crystal	space group	functional	B0 [GPa]
YInN2	I4_1/amd	DFT-r2SCAN	171
Sr2Lu2Cu2SeS5	Cm	DFT-PBEsol	63
MgZnSe2	R3m	SevenNet-l3i5 (machine-learned potential)	47
cesium dibromoiodide	R-3m	AM05	12
InAl3P3As	Pmm2	DFT-r2SCAN	81
Ta2NbPt	Fm-3m	SevenNet-0 (machine-learned potential)	214
Rb2PdF5	P4/mmm	SevenNet-l3i5 (machine-learned potential)	19
TaW2MoSi8	Pmmm	PET-OMat-S (machine-learned potential)	201
Zr2VSe3Te3	P3m1	rVV10	32
Ti4GaSi	I422	DFT-PBEsol	136
WMoRh2	P4/mmm	SOGGA	318
Sr2CaLaIr	P4/mmm	PET-MAD-S 1.6 (machine-learned potential)	32
WPdSi2	P4/mmm	DFT-PBEsol	206
MgTlI3	P21/m	rVV10	19
CsLiSe	P-6m2	PET-OMAD-S (machine-learned potential)	22
Nb5Cu	Cmmm	DFT-PBEsol	180